Calculated properties

HfCd₂O₄ (C2/m, monoclinic) (+0.75% (001) biaxial strain) was studied in HSE06, where its calculated band gap equals 3.15 eV.
SnHfS₄ (I4̄, tetragonal) was studied in LDA (remark: doubtful: it relaxed to a cell whose proportions differ from the given one's by over 8%), where its calculated band gap equals 1.25 eV.
Within r2SCAN+D3(BJ), CaS₂ (Cmcm, orthorhombic) is found to have a calculated band gap of 0.71 eV.
B1 MgO (under +1.5% shear between [001] and [110]) was studied in HSE06, where its calculated band gap equals 6.48 eV. Experimentally, unstrained MgO (rock-salt, Fm-3m) has a band gap of 8.0 eV (approximate value).